Simulation summary

Crystal, Space group, System, Theory, Remark, eQV_zz/h at the ⁷⁵As nucleus [MHz]
zinc-blende GaAs, F-43m, "O on As's site next to interstitial H, charge +1, spin 1/2, about Cs symmetry, nucleus: As with 4 Ga at 2.45 Å, 6.09 Å from the atom with the most spin, mean of 2 alike", r2SCAN on HSE06 geometries, "this charge is never the stable one; the sign means little, as η is near 1", -3.65